{"compound": "bare silicon (100) surface with p(2×2) buckled dimers", "system": "reaction Zr(NEtMe)4 → Zr(NEtMe)3* + NEtMe* (dissociative adsorption), 1.18 nm² surface cell", "method": "r2SCAN+rVV10", "remark": "crowded by its periodic images; the saddle covers only a later part of the step; so low a frequency is only rough", "lower limit for the imaginary reaction-coordinate frequency of the activated complex [cm⁻¹]": 49}
{"compound": "GaN(10-10), with one NH2 on each top Ga and one H on each top N", "system": "reaction NH2* + MeOH → OMe* + NH3 (surface group's replacement), 0.99 nm² cell", "method": "r2SCAN+rVV10", "remark": "so low a frequency is only rough", "lower limit for the imaginary reaction-coordinate frequency of the activated complex [cm⁻¹]": 124}
{"compound": "hydroxylated α-cristobalite SiO₂(101) (single silanols, 4.9 OH/nm²)", "system": "reaction O-InMe2* + MeOH → O-InMe(OMe)* + CH4 (co-reactant's ligand exchange; following O-H* + InMe3 → O-InMe2* + CH4; the grafted In is bonded to one O and one OH of the surface), 1.63 nm² surface cell", "method": "r2SCAN+rVV10", "lower limit for the imaginary reaction-coordinate frequency of the activated complex [cm⁻¹]": 1096}
{"compound": "hydroxylated Y₂O₃(111) surface of the bixbyite phase, with 3.1 bridging OH per nm²", "system": "reaction OH* + MeOH → OMe* + H2O (surface group's replacement), 1.94 nm² surface cell", "method": "r2SCAN+rVV10", "remark": "so low a frequency is only rough", "lower limit for the imaginary reaction-coordinate frequency of the activated complex [cm⁻¹]": 94}
{"compound": "2×1-reconstructed Si(001) with all other surface sites terminated by H", "system": "reaction GeCl3* + H* → GeCl2* + HCl(g) (elimination from an adsorbed fragment; the group's Cl leaves with the other site's H) at neighbouring atoms of two dimers in one row (Ge-GeCl3 and Ge-H), 2.36 nm² surface cell", "method": "r2SCAN+rVV10", "remark": "so low a frequency is only rough", "lower limit for the imaginary reaction-coordinate frequency of the activated complex [cm⁻¹]": 126}
{"compound": "fluorinated monoclinic ZrO2(-111), with 18.0 F per nm²", "system": "etch step *ZrF4 + HCl(g) → *ZrF4-Cl + H (on 1 O), where Cl is shared with Zr (HCl splitting its H-Cl bond), at a site with one Zr that starts bonded to O at 1.97, O at 1.99, O at 2.24, F at 2.02, F at 2.07, F at 2.16 and F at 2.36 Å, 1.33 nm² cell", "method": "r2SCAN+rVV10", "remark": "the saddle may be that of another motion; the surface is metastable, as it has a lower form; so low a frequency is only rough", "lower limit for the imaginary reaction-coordinate frequency of the activated complex [cm⁻¹]": 48}
{"compound": "hydroxylated α-Al2O3(0001), with 15.3 bridging OH per nm²", "system": "reaction O-H* + TaF5 → O-TaF4* + HF (first ligand exchange), 1.37 nm² cell", "method": "r2SCAN+rVV10", "remark": "so low a frequency is only rough", "lower limit for the imaginary reaction-coordinate frequency of the activated complex [cm⁻¹]": 143}
{"compound": "Ge(110), with one H on each top Ge atom", "system": "etch step (*Ge)(*GeH)GeCl2 + HCl(g) → (*GeH)GeCl3 + *GeH (HCl breaking the Ge-Ge back bond; once the site has reacted with 1 HCl), 1.36 nm² cell", "method": "r2SCAN+rVV10", "remark": "the group breaks off before the etchant binds; so low a frequency is only rough", "lower limit for the imaginary reaction-coordinate frequency of the activated complex [cm⁻¹]": 75}
{"compound": "GaP(110) (clean surface)", "system": "reaction GaCl3(g) → GaCl2* + Cl* (dissociative adsorption; GaCl2 goes to the P atom and Cl to the Ga atom) at two bonded surface atoms (bare Ga and bare P), 1.25 nm² surface cell", "method": "r2SCAN+rVV10", "remark": "so low a frequency is only rough", "lower limit for the imaginary reaction-coordinate frequency of the activated complex [cm⁻¹]": 49}
{"compound": "clean (110) face of AlAs", "system": "reaction Mg (adatom) + Al (top layer) → Mg (top layer) + Al (adatom) (an adatom's exchange into the top layer), surface cell area 1.36 nm²", "method": "r2SCAN+rVV10", "lower bound on the size of the imaginary frequency along the reaction coordinate at the TS [cm⁻¹]": 66}
{"compound": "bare (001) surface of monoclinic WO₃", "system": "etch step COF2(g) → COF (on 1 O) + F (on 1 W) (COF2 breaking its C-F bond), surface unit cell of 1.08 nm²", "method": "r2SCAN+rVV10", "lower bound on the barrier's imaginary frequency along the reaction coordinate at the transition state [cm⁻¹]": 370}